{"compound": "Sn2ZrTiO6", "space_group": "Pmm2", "system": "under uniaxial strain of +2% in the [001] direction", "method": "optB88-vdW", "remark": "doubtful", "hole effective mass (harmonic mean over directions) [m0]": 0.573}
{"compound": "HgCd4Te5", "space_group": "I-4", "method": "vdW-DF-cx", "remark": "doubtful: the gap is so narrow that the bands may be inverted", "hole effective mass (harmonic mean over directions) [m0]": 0.070}
{"compound": "β-SnS", "space_group": "Cmcm", "system": "+2.4% uniaxial strain along [001], other dimensions held", "expt.": "unstrained SnS (orthorhombic, Pnma): hole mass 0.95 m_e (density-of-states)", "method": "mBJ", "remark": "doubtful", "hole effective mass (harmonic mean over directions) [m0]": 0.189}
{"compound": "In2Al2AsSb3", "space_group": "Pmm2", "system": "biaxial ε∥ = +0.8%, (100) plane", "method": "PBE", "remark": "doubtful: the gap is so narrow that the bands may be inverted", "hole effective mass (harmonic mean over directions) [m0]": 0.057}
{"compound": "ordered Ga0.75Al0.25P", "space_group": "Amm2", "method": "PBEsol+D3", "hole effective mass (harmonic mean over directions) [m0]": 0.223}
{"compound": "yttrium orthoaluminate (YAlO3)", "space_group": "Imma", "system": "under uniaxial strain of -0.75% in the [001] direction", "method": "AM05", "remark": "doubtful", "hole effective mass (harmonic mean over directions) [m0]": 1.006}
{"compound": "Ga4AlP5", "space_group": "R3m", "system": "+6.75% shear strain between [11-20] and [1-100]", "method": "LAK", "hole effective mass (harmonic mean over directions) [m0]": 0.294}
{"compound": "LuAP (LuAlO3)", "space_group": "R3c", "method": "LAK", "remark": "doubtful", "hole effective mass (harmonic mean over directions) [m0]": 0.937}
{"compound": "SnPb2SeTe2", "space_group": "P-3m1", "method": "LDA", "remark": "doubtful: the gap is so narrow that the bands may be inverted", "hole effective mass (harmonic mean over directions) [m0]": 0.095}
{"compound": "ordered W0.75Mo0.25S2", "space_group": "P-6m2", "system": "+2.4% biaxial (0001) strain at constant perpendicular cell length", "method": "GFN1-xTB (tight binding)", "hole effective mass (harmonic mean over directions) [m0]": 0.664, "ΔE vs. the undeformed cell [meV/atom]": 13.62, "average of the two in-plane principal stresses (tension taken as positive) [GPa]": 5.078}
{"compound": "zirconium(IV) chloride (ZrCl4)", "space_group": "P2/c", "system": "P = 6 GPa", "method": "GLLB-SC", "remark": "doubtful", "hole effective mass (harmonic mean over directions) [m0]": 1.289}
{"compound": "scandium tantalate (ScTaO4)", "space_group": "P-4m2", "system": "at the lattice parameters of YTaO4", "method": "MS2", "hole effective mass (harmonic mean over directions) [m0]": 1.661}
{"compound": "ordered Ge2.5Si0.5N4", "space_group": "I-4", "system": "biaxial ε∥ = +1%, (001) plane", "method": "LAK", "remark": "doubtful", "hole effective mass (harmonic mean over directions) [m0]": 1.526}
{"compound": "GeSc4Te7", "space_group": "P-3m1", "system": "biaxial ε∥ = +0.8%, (0001) plane", "method": "rev-vdW-DF2", "hole effective mass (harmonic mean over directions) [m0]": 0.439, "ΔE vs. the undeformed cell [meV/atom]": 0.821, "average of the two in-plane principal stresses (tension taken as positive) [GPa]": 0.607}
{"compound": "BaSrHf2O6", "space_group": "Cmmm", "method": "PBE", "remark": "doubtful", "hole effective mass (harmonic mean over directions) [m0]": 1.262}
{"compound": "LuScTa2O8", "space_group": "P2", "system": "-2.25% biaxial (001) strain at constant perpendicular cell length", "method": "PBE", "remark": "doubtful", "hole effective mass (harmonic mean over directions) [m0]": 2.657}